Task: estimate the r2SCAN shifted to the HSE06 gap result for TlUOsO6 [Imma].
Answer: refractive index at long wavelengths 2.63, electronic permittivity 6.93, refractive index at 589 nm 3.67, birefringence at long wavelengths 0.598, birefringence at 589 nm 2.138 and onset of direct absorption at 1 per μm 1.96 eV

Task: estimate the r2SCAN+rVV10 shifted to the HSE06 gap result for AlAsS4 [I-4].
Answer: refractive index at long wavelengths 2.33, electronic permittivity 5.43, refractive index at 589 nm 2.45, birefringence at long wavelengths 0.056, birefringence at 589 nm 0.055 and Abbe number 14

Q: What does r2SCAN shifted to the HSE06 gap give for AgCuO2 [I4_122]?
A: The refractive index at long wavelengths is 3.79, the electronic permittivity is 14.3, the refractive index at 589 nm is 3.77, the birefringence at long wavelengths is 0.367, the birefringence at 589 nm is 0.909 and the onset of direct absorption at 1 per μm is 1.73 eV.

Q: What does r2SCAN shifted to the HSE06 gap give for ZnCr5S8 [I-4m2]?
A: The refractive index at long wavelengths is 2.91, the electronic permittivity is 8.44, the refractive index at 589 nm is 3.24, the birefringence at long wavelengths is 0.010, the birefringence at 589 nm is 0.228 and the onset of direct absorption at 1 per μm is 1.66 eV.